{"formula": "CoAl₂", "sg": "Fm3̄m, #225", "xc": "DFT (PBEsol)", "D(E) averaged from about 0.2 eV below to about 0.2 eV above EF [states/eV per atom]": 0.633, "mean Fermi speed [10⁵ m/s]": 5.625, "Hill shear modulus [GPa]": 52.15, "Hill-averaged Young's modulus [GPa]": 137.4, "stiffness matrix element C11 [GPa]": 202.8, "stiffness matrix element C12 [GPa]": 86.80}
{"formula": "Sc5As4Se", "sg": "Immm", "xc": "SCAN", "D(E) averaged from about 0.2 eV below to about 0.2 eV above EF [states/eV per atom]": 0.198}
{"formula": "D022 Pd₃In", "case": "under uniaxial strain of -1.5% in the [100] direction", "xc": "DFT (PBEsol)", "D(E) averaged from about 0.2 eV below to about 0.2 eV above EF [states/eV per atom]": 0.470, "mean Fermi speed [10⁵ m/s]": 5.661, "ΔE vs. the undeformed cell [meV per atom]": 1.199, "longitudinal stress in uniaxial tension (+) or compression (−) [GPa]": -1.497}
{"formula": "SrAuAs", "sg": "P6̄m2, #187", "case": "under biaxial strain of -2.4% in the (0001) plane", "xc": "hybrid DFT (HSE06)", "D(E) averaged from about 0.2 eV below to about 0.2 eV above EF [states/eV per atom]": 0.208, "mean Fermi speed [10⁵ m/s]": 4.398, "ΔE vs. the undeformed cell [meV per atom]": 18.73, "average in-plane normal stress (+ tensile, − compressive) [GPa]": -5.175}